Computed values

Q: What does LAK on r²SCAN geometries give for Bi-doped SiGe (F-43m, 3.7×10²⁰ cm⁻³, 1.56% of Ge sites substituted) (ordered alloy, neutral dopants in a periodic supercell, undoped r2SCAN lattice parameters, without SOC) (remark: not checked against measurements)?
A: The energy shift of the top of the valence band on doping, with the cores of the host atoms lined up is -0.015 eV, the spectral weight PKm(k) of the valence band edge state is 100 %, the Bi-projected weight of the valence-band edge is 1.2 %, the CBM shift upon doping, with host-core alignment is -0.050 eV, the remaining spectral weight at the bottom of the conduction band is 92 % and the Bi contribution to the conduction band minimum is 4.3 %.

Q: What does HSE06 ΔSCF on r²SCAN+rVV10 geometries give for a Br atom (bonded to Ti; accepting 2 H bonds from N; one of 4 alike) of intact adsorbed TiBr4 on (0001) face of beta-Si3N4 bearing 6.0 NH2 and 6.0 NH species per square nanometre (at a coverage of 0.67/nm²) (remark: its lab check passed, but had no case like this; less sure, as electrons probably drifted into a level that the hole pulls down)?
A: The Br 3d5/2 XPS binding energy referred to the vacuum level of the surface before adsorption and calibrated to a single measured peak is 72.96 eV.

Q: What does ωB97M-V//ωB97X-D3(BJ) give for the reactant complex (RC) for MoOCl4 + Si(OCH3)(OSiH3)3 → MoO(OSi(OSiH3)3)Cl3 + CH3Cl in the gas phase (singlet; second reactant: a molecular model of a methoxy group; surface modeled: silica) (remark: not checked against measurements)?
A: The ΔH(298 K) relative to separated reactants is -64.0 kJ mol⁻¹.

Task: estimate the RPBE + defect scattering theory result for P on Ni's site in Ni2Si (space group Pnma) (the 4c Ni site whose nearest neighbor is Si at 2.29 Å) (remark: not checked against measurements).
Answer: average residual resistivity per at.% over crystal directions, dilute limit 30.7 μΩ cm per at.%

Q: What does HSE06 on r²SCAN geometries give for an O atom (bonded to 2 In and 1 Ga; 2.80 Å from the defect) at an O vacancy holding one H (charge -1; as H on metal; the missing O was bonded to 2 In and 1 Ga; nearest metals In at 1.4 Å, In at 2.1 Å, Ga at 2.7 Å, Ga at 3.2 Å and Zn at 3.2 Å) in amorphous InGaZnO4 with a low mass density of 5.53 g cm⁻³ (remark: such values missed their lab check; a learned potential made the glass; it may ionize in a larger cell; metals trap two of the electrons, and in HSE06 such forms are almost never as stable as charge +1)?
A: The NQCC C_Q for ¹⁷O is 4.48 MHz.

Task: estimate the ωB97X-D3(BJ) result for gaseous BH2(NH3)⁺ (singlet, cation of: amminedihydridoboron).
Answer: distance between the central B atom and a coordinating H atom 1.181 Å, d(B–N) 1.555 Å, angle H-B-H 129 degrees, narrowest H–B–N angle 115 degrees and largest angle subtended at B by H and N 116 degrees

Q: What does r²SCAN ΔSCF give for the nitrogen-carbon pair (N_O–C_O) in monoclinic gallium oxide (charge -1, on the O site with 3 Ga at 1.84 to 1.94 Å, atom: C with 1 N at 1.56 Å and 3 Ga at 1.93 to 1.97 Å, part of the defect) (remark: such values missed their lab check)?
A: The initial-state C 1s binding-energy shift with respect to the C interstitial with charge +4 is -8.40 eV.

Q: What does PBE0-D3(BJ)//ωB97X-D3(BJ) give for the reactant complex of the gas-phase reaction Al(CH3CH(CH3)O)(CH3)2 + cyclo[CH2SiH2CH2SiH2] → Al(CH2SiH2CH2SiH2CH3)(CH3CH(CH3)O)(CH3) (singlet; second reactant: a molecular model of a carbosilane ring of two Si; surface modeled: a low-k organosilicate) (remark: not checked against measurements)?
A: The ΔH(298 K) relative to separated reactants is -29.6 kJ mol⁻¹.

Task: estimate the rev-vdW-DF2 result for an ordered monolayer of the thiol C12H10S (R-SH → RS* + H*, R = biphenyl-4-yl, H* on a surface anion) on bare (001) surface of the monoclinic polymorph of WO3 (molecules packed at 1.84 per nm², 1 to a cell) (remark: this kind of calculation missed its lab check; protons moved, so the layer isn't quite the equation's product).
Answer: ML thickness (top atom of uncoated substrate to top atom of film, leaving out H) 4.8 Å

Q: What does DD-r²SCAN give for Os on Zr's site in monoclinic ZrO2 (space group P21/c) (net spin 1 μB at charge -3 and 0 μB at charge -4, in a metastable form at charge -4) (remark: one charge is never the lowest (negative U); it has rearranged away from the named sites; the host also self-traps holes; such values missed their lab check)?
A: The luminescence band width at 0 K for capture of a hole by the defect with charge -4 is 0.51 eV.

Task: estimate the DFT (PBEsol) result for Sc-doped anatase TiO2 with 2 Sc substituting for Ti and 1 oxygen vacancy per 24 formula units (lowest arrangement found, stress-free, space group Pmm2, the ideal anatase cell's axes a ≤ b, single domain at 0 K and fixed strain) (remark: the same calculation in r2SCAN+rVV10 missed its lab check).
Answer: mean static relative permittivity 50.0, static dielectric constant along a 69.0, b-axis static dielectric constant 55.2 and total (ionic + electronic) dielectric constant in the c direction 25.8

Q: What does rev-vdW-DF2//r²SCAN+rVV10 give for the reaction Hf(NMe2)4 → C8H23HfN4* + H* (by C-H scission; Hf(NMe2)4 = tetrakis(dimethylamido)hafnium) at a full inhibitor layer of butylphosphonic acid (bound by BuPO3H2 → PC4H10O3* + ½ H2; 5.7 per nm²), less one molecule per cell, on bare Ru(0001) (1.57 nm² cell) (remark: not checked against measurements; from a constrained structure, not a true saddle; the reference layer relaxed to a lower form)?
A: The apparent activation energy relative to the separated reactants is 4.12 eV, the Ea from the adsorbed state is 4.67 eV and the shift of the transition-state energy by the inhibitor, inhibited less uninhibited surface, each at its best site is 6.96 eV.

Task: estimate the HSE06-D3(BJ)//r²SCAN+rVV10 result for the reaction O-AlMe(OiPr)* → O-AlMe(OH)* + MeCH=CH2 (alkene elimination; following O-H* + AlMe2(OiPr) → O-AlMe(OiPr)* + CH4; the grafted Al is bonded to one O and one OH of the surface) on α-cristobalite SiO2(101) with 4.9 Q3 silanols (single Si-OH) per nm² (1.63 nm² surface cell) (remark: not checked against measurements).
Answer: Ea 2.18 eV and energy barrier of the reverse surface reaction, from adsorbed products 1.22 eV

Q: What does r²SCAN+rVV10//rev-vdW-DF2 give for NH2N* dissociation to NHN* + H* at the (110) surface of molybdenum (remark: the same calculation in rev-vdW-DF2 missed its lab check)?
A: The activation energy (Ea) relative to the adsorbed reactant state is 1.14 eV.

Task: estimate the RPBE result for the coincidence interface of B20 CoSi(001) with bcc Ta(110) (6:15 coincidence cell, rotation angle 1°, Ta strained by 2.7% and -3.2%) (remark: not checked against measurements; an idealized interface; the interface was relaxed in a higher electronic state; its electronic or magnetic state is unsure).
Answer: work of separation on the CoSi side of the interface, with the CoSi interfacial layer left behind 2.69 J/m^2

Q: What does ωB97X-D3(BJ) give for the bimolecular oxidative-addition reaction between RhH(CO)3(g) and SiH4(g) producing RhH2(SiH3)(CO)3(g)?
A: The entropy change of the reaction at 298 K and 1 bar is -143.5 J/(mol K) and the zero-point energy correction to the reaction enthalpy is 9.7 kJ mol⁻¹.

Task: estimate the DFT (r2SCAN) result for F substituting for C at the Si-core basal-plane 30° Shockley partial in silicon carbide (space group P6_3mc, no. 186) (4H polytype, Burgers vector 1/3⟨1-100⟩, line along ⟨11-20⟩, glide plane (0001), core structure: glide set, with its core atoms paired along the line, one defect per 12.3 Å of line) (remark: not checked against measurements).
Answer: ε(+1/-1) − E_VBM,bulk at the core 1.97 eV, Fermi level above the bulk VBM at which the defect in the bulk changes between charge states +3 and +1 0.74 eV, Fermi level above the bulk VBM at which the defect in the bulk changes between charge states +1 and 0 2.42 eV and Fermi level above the bulk VBM at which the defect in the bulk changes between charge states 0 and -1 2.60 eV

Q: What does r²SCAN+rVV10 give for the etch step (*Si)SiF3 + HCl(g) → *SiH + SiClF3(g) (HCl breaking the last Si-Si back bond; once the site has reacted with 2 F2) on Si(100)-(2×1), with one F on each dimer atom (1.18 nm² cell) (remark: this method missed its lab check on barriers)?
A: The energy barrier from the adsorbed reactants to the transition state is 1.65 eV, the ETS (relative to separated reactants) is 1.49 eV and the overall barrier height (greatest energy of any state above any preceding one, desorption steps included) is 1.65 eV.

Q: What does ωB97M-V/C-PCM//B3LYP-D4 give for the aqueous oxidation of the Ge-Si bond of Ge(SiH3)(OH)2-SiH3 (a cluster model of SiGe) by HO2⁻ (4 further explicit waters, etchant at 1 mol/L, multistep oxidation) (remark: this method missed its lab check; the change with temperature is unreliable; ωB97M-V's barriers for Ge and SiGe are far above those from measured etch rates)?
A: The log10 k (Eyring, per bond, k in s⁻¹, 80 °C, 1 M etchant) is 10.0.

Task: estimate the rev-vdW-DF2 result for the BC(a) → B(a) + C(a) bond-breaking step on the Rh(111) slab (remark: this method missed its lab check).
Answer: activation energy (Ea) relative to the adsorbed reactant state 0.83 eV

Task: estimate the transition-state theory on optB88-vdW//r²SCAN+rVV10 result for the reaction MoO2Cl2 → MoO2Cl* + Cl* at a full inhibitor layer of dichlorodimethylsilane (bound by SiMe2Cl2 → SiC2H6* + 2 Cl*; 2.0 per nm²) on bare W(110) surface (1.48 nm² supercell, gas pressure 10 Pa) (remark: not checked against measurements; the inhibitors move aside, over an unknown barrier; with estimated vibrations).
Answer: log10 of net reaction events per site per second at 250 °C, disregarding competing reactions 4.2, log10 of net reaction events per site per second at 400 °C, disregarding competing reactions 3.9 and log10 of net reaction events per site per second at 550 °C, disregarding competing reactions 3.5

Task: estimate the DFT (r2SCAN) result for gallium nitride (space group P6_3mc, no. 186) (wurtzite phase, (10-10) biaxial tension, equal in-plane strains, zero stress normal to the plane).
Answer: mean in-plane Cauchy stress at a biaxial strain of 0.8% 3.13 GPa, mean in-plane Cauchy stress at a biaxial strain of 2% 7.67 GPa, mean in-plane Cauchy stress at a biaxial strain of 4% 14.4 GPa, mean in-plane Cauchy stress at a biaxial strain of 6% 20.3 GPa, mean in-plane Cauchy stress at a biaxial strain of 8% 25.1 GPa and mean in-plane Cauchy stress at a biaxial strain of 10% 28.8 GPa

Task: estimate the DFT (r2SCAN) result for an In atom (bonded to 6 O; 2.91 Å from the defect) at interstitial H (charge -1; as a hydroxyl; nearest metals Ga at 2.3 Å, In at 2.4 Å, Zn at 2.7 Å, In at 2.7 Å and Zn at 2.8 Å) in a-In–Ga–Zn–O with cation ratio In:Ga:Zn = 2:1:2 (remark: not checked against measurements; a learned potential made the glass; it may ionize in a larger cell; metals trap two of the electrons, and in HSE06 such forms are almost never as stable as charge +1; without the cell's charged background, about 0.2 eV higher per unit of positive charge; with the core hole its sign may differ).
Answer: initial-state ΔBE(In 1s) vs. the In mean in the defect-free film 0.20 eV and initial-state In 1s core-level shift (CLS) from the same atom's binding energy in the pristine structure 0.03 eV

Q: What does HISS give for an N dangling bond (backed by two Si) near the interface of Si3N4 on the polar faces of Al0.25Ga0.75N (3.4 Å into the amorphous Si3N4 from interface 2, the N face, (000-1), of Al0.25Ga0.75N against Si3N4) (remark: one site in one model; shallow levels aren't counted; the defect moves or rebonds away from this site)?
A: The stable defect charge at EF − EV = 0, with EV that of Al0.25Ga0.75N is 1 e and the favored charge state under n-type-limit conditions, EF = EC of Al0.25Ga0.75N is -1 e.

Task: estimate the r²SCAN+rVV10 result for a surface Hf atom (bonded to 6 O, and to C of the adsorbate; 1.6 Å below the adsorbate-free surface's top heavy atom) beside intact adsorbed AlEt3 on hydroxylated m-HfO2(-111) with terminal and bridging OH coverages of 2.3 and 2.3 nm⁻² (at a coverage of 0.76/nm²) (remark: a bond of the surface opens).
Answer: min. Hf-O bond distance 2.06 Å, longest Hf–O bond length 2.24 Å and hafnium–carbon bond distance to the adsorbate 2.60 Å

Q: What does DFT (r2SCAN) give for a Zn atom (neighbours O at 2.02, 2.08, 2.19 and 2.40 Å; H at 1.58 Å; nearest metal Zn at 2.81 Å; 1.58 Å from the defect) at interstitial H (charge -1; as H on metal; nearest metals Zn at 1.6 Å, Ga at 2.2 Å, Zn at 2.7 Å, Ga at 2.9 Å and In at 3.0 Å) in a-In–Ga–Zn–O with cation ratio In:Ga:Zn = 1:3:2 (remark: such values missed their lab check; a learned potential made the glass; usually not the lowest form at this charge)?
A: The ⁶⁷Zn C_Q is -34.7 MHz and the electric field gradient asymmetry parameter is 0.82.

Q: What does HSE06 on r²SCAN geometries give for S-doped InAs (F-43m, 5.6×10²⁰ cm⁻³, 3.12% of As sites substituted) (neutral dopants in a periodic supercell, lattice constants fixed at the undoped r2SCAN+rVV10 values, without SOC) (remark: not checked against measurements; the sampled k-points may miss some valleys)?
A: The Fermi level referenced to the CBM in the charged, jellium-compensated undoped cell with as many conduction electrons is 1.378 eV.

Q: What does r²SCAN+rVV10//rev-vdW-DF2 give for the reaction Si(CH3)3(N(C(CH3)(NCH(CH3)2))(CH(CH3)2))* → iPr-amd* + Si(CH3)3* on Cu(111) (iPr-amd: N,N'-diisopropylacetamidinate) (remark: not checked against measurements)?
A: The reaction energy with each species adsorbed separately is -0.55 eV.

Q: What does DFT (PBEsol) give for C15 Al2Sc (space group Fd-3m, no. 227) (remark: not checked against measurements)?
A: The SF, summed over both spins is 22.1 Å⁻², the average carrier speed at the Fermi level is 4.44 ×10⁵ m/s and the DOS at EF is 0.624 states/(eV atom).

Q: What does binary-encounter-Bethe (BEB) theory on Hartree-Fock orbitals with an ωB97M-V threshold give for gaseous HfCl3(OH) (name: trichloro(hydroxo)hafnium) (remark: not checked against measurements; Hartree-Fock's electronic state may differ from DFT's)?
A: The electron-impact total ionization cross section (TICS) at 12 eV is 0.0359 Å², the electron-impact total ionization cross section (TICS) at 15 eV is 1.21 Å², the electron-impact total ionization cross section (TICS) at 20 eV is 4.72 Å², the electron-impact total ionization cross section (TICS) at 30 eV is 9.33 Å², the electron-impact total ionization cross section (TICS) at 50 eV is 13.1 Å² and the electron-impact total ionization cross section (TICS) at 70 eV is 14.0 Å².

Task: estimate the ωB97M-V//ωB97X-D3(BJ) result for the gas-phase dipolar dissociation e⁻ + ReH → Re⁺ + H⁻ + e⁻ (remark: not checked against measurements).
Answer: thermodynamic threshold (T = 0 K) 9.30 eV

Task: estimate the PBEsol ΔSCF on r²SCAN+rVV10 geometries result for a surface O atom (bonded to 2 Al, and to Si of the adsorbate; accepting an H bond from O; 0.1 Å above the adsorbate-free surface's top heavy atom) beside the adsorbed product of the step O-H* + SiH2(NEt2)2 → O-SiH2(NEt2)* + HNEt2 on hydroxylated α-Al2O3(0001), with 15.3 bridging OH per nm² (coverage 0.73 per nm²) (remark: its lab check passed, but had no case like this; the product may have lower forms).
Answer: O 1s XPS binding energy referred to the vacuum level of the surface before adsorption and calibrated to a single measured peak 535.23 eV and EB(O 1s) − EB(substrate O 1s) 0.89 eV